First-principles data

| Compound | System | Method | Remark | +1/-1 CTL relative to the In0.5Ga0.5As VBM [eV] |
|---|---|---|---|---|
| interstitial H near the interface of Al2O3 on cation-terminated In0.5Ga0.5As(001) | 0.4 Å into the amorphous Al2O3 from interface 1, the upper cation-terminated (001) face of In0.5Ga0.5As against Al2O3, bonded to 1 O at charge +1, bonded to 1 In at charge -1 | r²SCAN | one site in one model; one charge is only metastable; includes a wider rearrangement of the stack; not converged with the cell's size; the same calculation in HSE06 missed its lab check | 0.84 |